First-principles data

formula & space group & system & method & result & experiment \\
\hline
CoS2 & Pa-3 & - & r²SCAN & mass per unit volume 4.848 g/cm3; average nearest-neighbor distance ⟨d$_{NN}$⟩ 2.166 Å; a-axis length 5.524 Å; average nearest-neighbor distance at the 6-coordinate Co site 2.321 Å & density = 4.8213 g/cm³ (cattierite, X-ray density), a = 5.52 Å (cattierite, natural mineral, minor Ni and Fe) \\
ordered W$_{0.5}$Mo$_{0.5}$O$_2$ & Cmmm & - & GGA-PBEsol & mass per unit volume 8.714 g/cm3; average nearest-neighbor distance ⟨d$_{NN}$⟩ 1.963 Å; a-axis length 6.966 Å; cell parameter along the b axis 6.994 Å; c lattice constant 2.690 Å; average nearest-neighbor distance at the 6-coordinate Mo site 2.019 Å & - \\
Au$_3$Ag$_2$In$_2$Sb$_3$ & C2/m & - & GGA-PBEsol & mass per unit volume 10.16 g/cm3; average nearest-neighbor distance ⟨d$_{NN}$⟩ 2.793 Å; a-axis length 13.79 Å; cell parameter along the b axis 4.418 Å; c lattice constant 10.00 Å; lattice parameter β (conventional cell) 131.2 degrees & - \\
AuTlGe & P6$_3$mc & - & GGA-PBEsol & mass per unit volume 11.98 g/cm3; average nearest-neighbor distance ⟨d$_{NN}$⟩ 2.711 Å; a-axis length 3.561 Å; c lattice constant 11.97 Å; average nearest-neighbor distance at the 9-coordinate Au site 3.038 Å & - \\
ordered Si$_{0.5}$Sn$_{0.5}$ & F-43m & - & r²SCAN & mass per unit volume 4.480 g/cm3; average nearest-neighbor distance ⟨d$_{NN}$⟩ 2.605 Å; a-axis length 6.015 Å; minimum pair distance r$_{min}$ around Sn sites 2.605 Å & - \\
AgSi$_2$ & I4/mcm & - & GGA-PBEsol & mass per unit volume 5.488 g/cm3; average nearest-neighbor distance ⟨d$_{NN}$⟩ 2.502 Å; a-axis length 6.002 Å; c lattice constant 5.512 Å; average nearest-neighbor distance at the 10-coordinate Ag site 2.704 Å & - \\
tantalum monocarbide & P6$_3$/mmc & - & r²SCAN & mass per unit volume 12.23 g/cm3; average nearest-neighbor distance ⟨d$_{NN}$⟩ 2.143 Å; a-axis length 3.713 Å; c lattice constant 4.389 Å; average nearest-neighbor distance at the 4-coordinate C site 2.156 Å & TaC (face-centred cubic, Fm-3m): density = 14.3 g/cm³ \\
TlAlH$_4$ & I4/mcm & - & GGA-PBE & mass per unit volume 5.367 g/cm3; average nearest-neighbor distance ⟨d$_{NN}$⟩ 1.914 Å; a-axis length 4.897 Å; c lattice constant 12.15 Å; H-site bond distance averaged over the first neighbor shell 1.753 Å & - \\
ordered BaZr$_{0.5}$Ti$_{0.5}$O$_3$ & Fm-3m & -1% (001) biaxial strain & GGA-PBEsol & mass per unit volume 6.360 g/cm3; average nearest-neighbor distance ⟨d$_{NN}$⟩ 2.153 Å; shortest center-to-vertex distance in the Zr coordination polyhedron 2.076 Å; first-shell Zr bond distance (max.) 2.104 Å; out-of-plane strain ε$_⊥$ for the (001) orientation 0.631 % & - \\
InSbSTe2 & R3m & - & GGA-PBEsol & mass per unit volume 6.418 g/cm3; average nearest-neighbor distance ⟨d$_{NN}$⟩ 2.850 Å; a-axis length 3.948 Å; c lattice constant 30.13 Å; average nearest-neighbor distance at the 6-coordinate In site 2.881 Å & - \\
MgCu$_2$O$_3$ & P3m1 & - & GGA-PBEsol & mass per unit volume 4.849 g/cm3; average nearest-neighbor distance ⟨d$_{NN}$⟩ 1.934 Å; a-axis length 3.185 Å; c lattice constant 15.54 Å; average nearest-neighbor distance at the 4-coordinate Cu site 1.947 Å & - \\
PbHgS$_2$ & P3m1 & - & r²SCAN & mass per unit volume 6.413 g/cm3; average nearest-neighbor distance ⟨d$_{NN}$⟩ 2.636 Å; a-axis length 4.213 Å; c lattice constant 7.949 Å; S-site bond distance averaged over the first neighbor shell 2.660 Å & - \\